Calculated properties

an isolated pair of neutral B and Si atoms, lowest electronic state found, relative to the separate atoms
functional: scalar-relativistic CCSD(T)
remark: not checked against measurements
interaction energy (1.3 Å apart): 4.528 eV
interaction energy (1.5 Å apart): -0.441 eV
interaction energy (1.6 Å apart): -1.852 eV

an isolated pair of neutral Si and Cl atoms, lowest electronic state found, relative to the separate atoms
functional: scalar-relativistic MP2
remark: not checked against measurements
interaction energy (0.125 Å apart): 11900.7 eV
interaction energy (0.15 Å apart): 8697.3 eV
interaction energy (0.2 Å apart): 5033.6 eV
interaction energy (0.25 Å apart): 3163.4 eV
interaction energy (0.3 Å apart): 2139.5 eV
interaction energy (0.35 Å apart): 1545.1 eV

oxygen–lutetium neutral-atom pair in isolation, lowest state found, referenced to the free atoms
functional: scalar-relativistic LDA
remark: not checked against measurements
interaction energy (1.1 Å apart): 20.89 eV
interaction energy (1.2 Å apart): 8.956 eV
interaction energy (1.3 Å apart): 1.398 eV
interaction energy (1.4 Å apart): -3.376 eV
interaction energy (1.5 Å apart): -6.241 eV

an isolated pair of neutral Ar and Hg atoms, lowest electronic state found, relative to the separate atoms
functional: scalar-relativistic r2SCAN
remark: not checked against measurements
interaction energy (1.3 Å apart): 49.76 eV
interaction energy (1.4 Å apart): 34.31 eV
interaction energy (1.5 Å apart): 23.85 eV
interaction energy (1.6 Å apart): 16.73 eV
interaction energy (1.8 Å apart): 8.471 eV
interaction energy (2 Å apart): 4.422 eV